First-principles data

When Ta₆CN₂ (P3̄1m, #162) (ordered, space group P3̄1m, 33% unlike pairs) is calculated with r2SCAN, the atomic volume is 13.5 Å^3/atom.
When SnCdCu₂Te₄ (I4̄2m, #121) (1 GPa) is calculated with PBEsol, the atomic volume is 29.0 Å^3/atom.